[ωB97M-V/SMD//B3LYP-D4 with no outer waters] Al(C6H5O3)(H2O)4²⁺ (aq), octahedral, singlet, ligand bound by 1 carbonyl O and 1 phenolic O; ligand, in any protonation state: maltolate: Wiberg bond order from Al to the ligand's phenolic O = 0.47, Wiberg bond order from Al to the ligand's carbonyl O = 0.41, lowest Al–H2O bond order (Wiberg) = 0.35, largest Al–water Wiberg bond order = 0.36
[ωB97M-V/SMD//B3LYP-D4 with no outer waters] Al(C6H5O2)(H2O)4²⁺ (aq), octahedral, singlet, ligand bound by 1 phenolic O and 1 phenolic OH, protonated at coordinated phenolic O; ligand, in any protonation state: catecholate: Wiberg bond order from Al to the ligand's phenolic O = 0.50, Wiberg bond order from Al to the ligand's phenolic OH = 0.33, lowest Al–H2O bond order (Wiberg) = 0.36, largest Al–water Wiberg bond order = 0.37